Relaxed structures from a DFT study of interstitial H near the interface of SiO2 on GaN(1-100)

They can include metastable forms and reference structures, such as a clean host or a free molecule. Learned potentials proposed many of the starting structures, and made any amorphous part.

A periodic cell (Ga160H9N160O140Si70, net moment 1 μB), relaxed in HSE06:
539
Lattice="12.7344 10.3688 0 -12.7344 10.3688 0 -0.7418 0.9081 25.2844" pbc="T T T"
N -1.839 4.706 0.425
N -1.839 15.073 0.421
Ga -1.829 2.732 0.603
N 4.574 4.837 0.635
Ga 1.393 8.047 0.608
N -11.272 10.04 0.608
N 1.463 10.038 0.608
Ga -1.829 13.099 0.598
N 4.575 15.207 0.637
Ga 1.394 18.418 0.607
Ga 1.405 2.798 0.696
N -5.019 4.611 0.705
N 1.396 4.75 0.678
Ga -1.802 7.939 0.662
Ga -4.996 8.019 0.703
Ga 7.737 8.019 0.702
N -1.882 9.893 0.653
N 10.851 9.893 0.658
Ga 1.405 13.165 0.694
N -5.02 14.981 0.702
N 1.397 15.118 0.676
Ga -1.801 18.306 0.658
Ga -8.183 8.057 0.809
Ga 4.551 8.056 0.806
N -8.113 10.013 0.835
N 4.622 10.011 0.833
Ga -8.141 13.249 0.81
Ga 4.594 13.249 0.809
N -5.037 9.989 0.911
N 7.698 9.988 0.911
Ga -5.003 13.067 0.945
Ga 7.732 13.066 0.946
Ga -0.214 0.241 1.504
Ga -3.396 5.365 1.55
Ga -0.251 5.427 1.477
Ga -0.214 10.609 1.502
Ga -3.395 15.733 1.546
Ga -0.251 15.795 1.474
N -0.223 2.191 1.581
Ga 2.969 5.481 1.599
N -3.392 7.314 1.633
N -0.183 7.38 1.593
N -0.223 12.559 1.578
Ga 2.969 15.851 1.599
N -3.391 17.682 1.629
N -0.183 17.748 1.591
Ga -6.563 5.426 1.657
Ga 6.17 5.426 1.655
N -6.575 7.37 1.691
N 2.92 7.423 1.675
N 6.159 7.369 1.689
Ga -3.387 10.583 1.726
Ga 9.346 10.583 1.729
Ga -9.748 10.652 1.696
Ga 2.987 10.651 1.696
N -3.33 12.527 1.727
N 9.404 12.527 1.73
N -9.752 12.603 1.69
N 2.983 12.602 1.689
N 2.919 17.792 1.675
Ga -6.587 10.638 1.841
Ga 6.147 10.637 1.84
N -6.621 12.576 1.838
N 6.113 12.576 1.837
Ga -0.224 2.825 3.42
N -3.386 4.776 3.422
N -0.229 4.788 3.354
N 2.972 4.811 3.438
Ga -0.202 8.008 3.428
N -0.206 9.973 3.378
Ga -0.224 13.193 3.418
N -3.386 15.145 3.419
N -0.229 15.156 3.351
N 2.972 15.18 3.438
Ga -0.201 18.377 3.426
N -0.206 20.342 3.379
Ga -3.363 2.823 3.525
Ga 2.968 2.855 3.508
Ga -9.793 8.025 3.504
Ga -6.575 8 3.527
Ga -3.383 7.972 3.47
Ga 2.942 8.025 3.504
Ga 6.158 7.999 3.526
Ga 9.351 7.971 3.467
N -3.382 9.93 3.528
N 9.351 9.93 3.529
N -9.768 9.983 3.503
N 2.966 9.983 3.502
Ga -3.362 13.192 3.522
Ga 2.968 13.224 3.507
N -6.581 15.171 3.496
N 6.154 15.171 3.497
N -6.585 9.95 3.613
N 6.149 9.949 3.612
Ga -6.585 13.222 3.611
Ga 6.15 13.221 3.61
Ga -1.788 5.42 4.349
Ga 1.352 5.429 4.342
Ga -1.788 15.788 4.346
Ga 1.352 15.798 4.341
N -1.773 2.181 4.413
N 1.357 2.207 4.382
Ga -4.965 5.422 4.393
Ga 4.548 5.443 4.403
N -8.194 7.388 4.426
N -4.971 7.367 4.423
N -1.776 7.37 4.391
N 1.356 7.381 4.415
N 4.539 7.388 4.425
N 7.763 7.366 4.421
Ga -11.381 10.619 4.374
Ga -1.771 10.592 4.383
Ga 1.353 10.619 4.373
Ga 10.963 10.592 4.383
N -4.959 12.557 4.449
N -1.773 12.55 4.411
N 1.357 12.575 4.38
N 7.775 12.556 4.449
Ga -4.965 15.791 4.391
Ga 4.548 15.812 4.403
N -1.776 17.738 4.388
N 1.356 17.749 4.414
Ga -8.194 10.616 4.46
Ga -4.964 10.597 4.455
Ga 4.54 10.616 4.459
Ga 7.77 10.596 4.455
N -8.197 12.572 4.46
N 4.538 12.571 4.46
Ga -1.793 2.829 6.238
Ga 1.363 2.835 6.22
N -4.972 4.785 6.234
N -1.797 4.786 6.201
N 1.364 4.791 6.194
N 4.559 4.795 6.24
Ga -1.778 8.008 6.234
N -11.366 9.973 6.214
N -1.783 9.962 6.224
N 1.368 9.974 6.213
N 10.952 9.962 6.224
Ga -1.793 13.198 6.237
Ga 1.363 13.204 6.219
N -4.972 15.154 6.232
N -1.797 15.154 6.199
N 1.364 15.16 6.192
N 4.559 15.164 6.24
Ga -1.778 18.376 6.232
Ga 1.371 18.386 6.25
Ga -8.188 8.017 6.267
Ga -4.975 8.009 6.26
Ga 1.37 8.017 6.25
Ga 4.545 8.017 6.266
Ga 7.759 8.008 6.257
N -8.189 9.968 6.275
N -4.975 9.961 6.277
N 4.545 9.967 6.274
N 7.759 9.961 6.277
Ga -8.182 13.21 6.275
Ga -4.967 13.199 6.271
Ga 4.553 13.21 6.275
Ga 7.767 13.199 6.272
Ga -0.217 5.425 7.148
Ga 2.95 5.431 7.138
N -9.785 12.564 7.147
N 2.95 12.564 7.146
Ga -0.216 15.794 7.145
Ga 2.951 15.8 7.137
N -0.215 2.191 7.156
Ga -3.377 5.42 7.154
N -6.586 7.377 7.166
N -3.368 7.372 7.156
N -0.199 7.378 7.203
N 2.952 7.384 7.2
N 6.148 7.377 7.164
Ga -9.787 10.608 7.162
Ga -6.584 10.606 7.162
Ga -3.37 10.603 7.157
Ga -0.206 10.604 7.157
Ga 2.947 10.608 7.162
Ga 6.15 10.606 7.161
Ga 9.364 10.603 7.156
N -6.572 12.564 7.164
N -3.377 12.56 7.181
N -0.215 12.56 7.155
N 6.163 12.564 7.164
N 9.358 12.56 7.182
Ga -6.569 15.795 7.15
Ga -3.377 15.788 7.152
Ga 6.165 15.795 7.151
N -3.368 17.74 7.153
N -0.199 17.746 7.2
N 2.953 17.753 7.2
Ga -0.206 20.973 7.157
Ga -0.223 2.834 8.981
N -3.38 4.782 8.996
N -0.221 4.791 8.991
N 2.953 4.793 8.97
Ga -6.591 8.013 9.005
Ga -3.363 8.013 8.987
Ga 6.143 8.013 9.002
N -9.779 9.968 8.989
N -6.589 9.963 8.983
N -3.38 9.969 8.988
N -0.205 9.963 8.989
N 2.955 9.968 8.99
N 6.144 9.963 8.981
N 9.355 9.969 8.987
Ga -9.775 13.203 8.969
Ga -6.569 13.207 8.991
Ga -3.39 13.2 9.019
Ga -0.223 13.202 8.98
Ga 2.96 13.203 8.968
Ga 6.166 13.207 8.991
Ga 9.344 13.2 9.021
N -6.564 15.16 8.99
N -3.38 15.15 8.994
N -0.22 15.159 8.988
N 2.955 15.161 8.968
N 6.171 15.16 8.99
Ga -3.363 18.382 8.983
N -0.203 20.331 8.988
Ga -0.181 8.014 9.056
Ga 2.954 8.023 9.055
Ga -0.179 18.383 9.053
Ga 2.957 18.391 9.055
N -1.8 2.198 9.94
N 1.369 2.176 9.861
Ga -4.965 5.403 9.933
Ga 4.557 5.437 9.872
Ga 1.369 5.452 9.908
N -4.969 7.356 9.858
N 7.765 7.356 9.852
Ga -11.355 10.579 9.934
Ga -8.184 10.591 9.905
Ga -4.996 10.621 9.871
Ga -1.788 10.606 9.907
Ga 1.378 10.578 9.934
Ga 4.55 10.591 9.904
Ga 7.738 10.621 9.868
Ga 10.947 10.606 9.905
N 1.369 12.544 9.859
N -8.169 12.552 9.864
N -4.993 12.578 9.948
N -1.799 12.567 9.938
N 4.566 12.552 9.864
N 7.741 12.577 9.948
Ga -4.965 15.772 9.932
Ga -1.804 15.778 9.947
Ga 1.371 15.82 9.904
Ga 4.558 15.806 9.872
N -1.78 17.733 9.944
Ga -1.805 5.41 9.951
N -8.184 7.388 9.977
N -1.781 7.364 9.95
N 4.548 7.388 9.973
N 1.4 7.397 10.077
N 1.402 17.765 10.074
Ga 1.375 2.868 11.638
Ga -4.961 8.032 11.642
Ga 7.774 8.03 11.637
Ga 1.377 13.235 11.636
N 1.359 4.831 11.717
N 4.559 4.799 11.674
N 10.951 9.95 11.718
N -8.202 9.955 11.723
N -5.013 9.977 11.668
N -1.785 9.951 11.721
N 4.532 9.956 11.723
N 7.721 9.975 11.664
Ga -8.182 13.211 11.664
Ga 4.555 13.21 11.664
N 1.364 15.198 11.712
N 4.563 15.167 11.674
Ga -1.792 2.845 11.777
N -4.947 4.772 11.793
N -1.829 4.793 11.804
Ga -8.158 8.02 11.842
Ga -1.776 8.003 11.772
Ga 4.573 8.021 11.837
N -11.347 9.929 11.755
N 1.384 9.929 11.757
Ga -5.02 13.199 11.81
Ga -1.793 13.214 11.774
Ga 7.715 13.198 11.811
N -4.946 15.141 11.793
N -1.827 15.162 11.799
Ga -1.775 18.37 11.766
Ga 1.41 8.01 12.013
Ga 1.414 18.378 12.007
N -9.786 12.594 12.517
N 2.951 12.591 12.514
N -0.164 2.143 12.614
N -6.483 7.329 12.604
N 6.246 7.327 12.592
N -3.414 7.42 12.644
Ga -3.409 10.579 12.586
Ga 9.326 10.575 12.58
N -3.396 12.512 12.635
N -0.164 12.513 12.612
N 9.338 12.509 12.635
Ga -6.588 15.739 12.643
Ga 6.147 15.741 12.647
N -3.413 17.786 12.635
Ga 2.984 5.409 12.652
Ga -6.6 10.542 12.66
Ga -0.203 10.544 12.689
Ga 6.136 10.539 12.658
Ga -9.773 10.612 12.713
Ga 2.961 10.611 12.712
N -6.643 12.505 12.719
N 6.094 12.503 12.722
Ga -0.211 15.734 12.741
Ga 2.986 15.774 12.65
Ga -0.202 20.91 12.686
Ga -3.395 5.439 12.809
Ga -0.215 5.365 12.75
Ga -3.391 15.807 12.808
N -0.243 7.32 12.906
N -0.237 17.688 12.894
N 3.101 7.368 13.098
N 3.104 17.731 13.099
H -3.367 12.783 13.618
H 9.365 12.776 13.619
O 2.888 14.807 14.148
Si 0.038 2.755 14.246
O -0.193 4.333 14.249
O 2.882 4.444 14.15
Si -6.36 7.962 14.248
Si 6.371 7.954 14.236
Si -3.517 8.179 14.249
O -6.64 9.531 14.179
O 6.102 9.525 14.176
O -3.573 9.771 14.181
O 9.161 9.762 14.171
H -9.847 10.277 14.196
H 2.887 10.275 14.194
Si 0.041 13.132 14.24
Si -9.841 13.229 14.158
Si 2.896 13.223 14.156
O -0.176 14.711 14.243
O -6.747 14.77 14.171
O 5.985 14.77 14.172
Si -3.516 18.539 14.244
O -0.23 9.613 14.262
Si -6.98 13.202 14.323
Si 5.757 13.201 14.326
O -0.226 19.975 14.257
Si -0.587 8.076 14.511
Si -0.58 18.438 14.498
O -3.298 5.051 14.591
O -3.266 15.413 14.589
O 1.51 2.3 14.782
O -8.463 12.72 14.812
O 1.509 12.664 14.775
O 4.274 12.713 14.812
O -7.52 7.072 14.936
O 5.21 7.07 14.928
Si 3.636 7.483 14.878
O -4.905 7.602 14.884
O 7.827 7.573 14.856
O -2.131 7.754 14.932
Si 3.638 17.843 14.879
O -2.123 18.106 14.909
O -1.073 1.917 15.06
O -1.086 12.315 15.057
O -6.074 12.522 15.438
O 6.669 12.535 15.447
O -9.042 8.906 15.678
O 3.703 8.914 15.68
O 0.165 17.752 15.745
O 2.85 6.454 15.835
O 0.158 7.39 15.758
O 2.857 16.809 15.836
Si -3.395 4.721 16.159
Si -3.377 15.099 16.161
O -4.859 4.166 16.525
O -4.833 14.507 16.493
Si -1.391 2.294 16.593
O -2.389 3.527 16.562
Si -1.364 12.692 16.599
O -2.338 13.946 16.609
H 8.966 8.978 16.683
Si -5.467 13.081 16.82
Si 7.241 13.105 16.841
O -4.487 11.863 17.142
O 8.206 11.887 17.206
O -0.014 2.737 17.292
O -3.112 5.869 17.259
Si -8.834 9.153 17.283
Si 3.904 9.162 17.286
O 0.041 13.101 17.265
O -3.159 16.265 17.259
Si 0.1 7.589 17.377
O -1.958 11.43 17.406
O 10.738 11.403 17.395
Si 0.099 17.949 17.364
Si 2.789 6.418 17.465
Si 2.787 16.775 17.465
O 0.406 9.162 17.585
O -9.936 10.284 17.643
O 2.8 10.291 17.646
O 0.406 19.521 17.576
O 1.249 6.587 17.925
O 1.246 16.949 17.918
O -9.102 7.698 17.957
O 3.633 7.708 17.958
O -7.449 9.622 18
O 5.289 9.626 18.012
O 3.427 5.102 18.142
O -6.43 13.345 18.07
O 6.248 13.369 18.07
O 3.412 15.456 18.15
O -1.247 7.289 18.192
Si -3.371 11.46 18.192
Si 9.352 11.498 18.227
O -1.252 17.649 18.169
Si -11.289 9.979 18.477
Si 1.447 9.989 18.484
Si -2.611 6.546 18.63
Si -2.627 16.937 18.622
Si 0.44 2.501 18.82
O -3.693 10.033 18.789
Si 0.433 12.877 18.813
O 9.019 10.109 18.899
O -11.923 11.325 19.049
O 1.677 3.441 19.078
O -3.788 7.525 19.138
O 0.821 11.338 19.06
O 1.639 13.838 19.139
O -3.778 17.942 19.135
Si 3.111 4.043 19.335
O -3.326 12.609 19.331
O 9.471 12.682 19.322
O -8.556 13.219 19.416
O 4.14 13.194 19.428
Si 3.094 14.409 19.353
Si -6.977 12.947 19.526
Si 5.726 12.95 19.53
Si -7.1 9.862 19.592
Si 5.63 9.867 19.606
O 1.85 9.011 19.679
O 1.85 19.373 19.674
O -0.726 2.934 19.828
Si -4.174 8.917 19.833
O -6.684 11.401 19.822
O 6.046 11.409 19.825
O -0.79 13.307 19.752
O -2.297 5.618 19.943
Si 8.552 8.935 19.879
O -2.314 16.006 19.934
O -5.788 9 20.037
O 6.935 9.001 20.068
Si -2.143 12.775 20.426
Si -2.11 2.418 20.454
O -8.418 9.592 20.516
O 4.311 9.598 20.527
O -6.308 13.787 20.745
O 6.397 13.797 20.743
O 3.088 4.721 20.791
Si -9.808 8.801 20.84
Si 2.924 8.801 20.845
O 3.111 15.09 20.806
O 3.345 7.268 20.941
O 3.343 17.637 20.943
O -1.844 11.3 20.973
O 10.863 11.293 20.979
O -4.562 5.333 21.166
O 5.468 5.799 21.226
O -3.309 9.117 21.204
O -4.573 15.724 21.16
O 5.483 16.191 21.232
Si -2.961 5.096 21.334
O 9.419 9.097 21.253
Si -2.973 15.472 21.322
O -2.62 3.521 21.507
Si 3.873 5.896 21.531
O -2.645 13.891 21.471
Si -6.037 15.16 21.547
Si 6.698 15.162 21.549
Si 3.887 16.274 21.537
O -0.677 9.004 21.779
Si -2.023 9.925 21.796
O -0.675 19.377 21.782
Si -2.026 20.29 21.814
O -10.672 9.185 22.138
O 2.058 9.176 22.144
O -2.384 5.783 22.718
O -2.391 16.142 22.712
Si 0.58 9.305 22.794
Si 0.587 19.681 22.791
O 3.482 5.791 23.11
O -12.419 10.895 23.121
O 0.311 10.888 23.126
O 3.491 16.165 23.114
O -6.018 15.052 23.169
O 6.709 15.053 23.172
O -2.215 10.425 23.314
O 10.533 10.428 23.331
O -4.524 11.046 23.838
O 8.214 11.046 23.839
O -7.308 11.074 23.899
O 5.428 11.076 23.898
O -10.106 11.267 23.86
O 2.629 11.267 23.857
O -4.461 6.609 23.961
O -4.462 16.982 23.961
Si -2.856 6.471 24.115
O -7.101 6.819 24.142
O 5.629 6.813 24.133
Si -2.857 16.837 24.11
O 0.553 8.444 24.154
O 0.561 18.819 24.151
Si -5.831 5.856 24.26
Si -2.991 11.404 24.294
Si 9.745 11.407 24.302
Si -11.638 11.668 24.272
Si 1.097 11.665 24.271
Si -5.831 16.225 24.257
O -2.646 2.6 24.38
O 0.791 2.86 24.378
Si 4.039 6.618 24.371
O -2.293 7.927 24.386
O -2.645 12.966 24.373
O 0.79 13.226 24.377
Si 4.043 16.991 24.376
O -2.289 18.291 24.382
O -9.253 8.099 24.529
O 3.48 8.095 24.527
H -5.695 8.734 24.473
H 7.032 8.733 24.471
Si -8.703 11.673 24.512
Si 4.031 11.673 24.51
Si -5.875 11.54 24.554
Si 6.861 11.54 24.554
O -8.657 13.265 24.555
O 4.078 13.265 24.554
O -5.787 13.111 24.668
O 6.951 13.111 24.669
H 0.685 5.991 24.997
H 0.688 16.359 24.995
